r2SCAN predicts that C on Si's site next to interstitial Cl in diamond cubic Si (Fd-3m) (charge -1, Cs but nearly C3v symmetry, local vibrational mode: the highest of 3) has a ν$_{harm}$ of 725 cm-1, a vibrational wavenumber in the harmonic approximation using a cell with 64 sites and a single k point of 715 cm-1 and a harmonic frequency with ¹³C substituted for ¹²C at the defect C atom of 702 cm-1.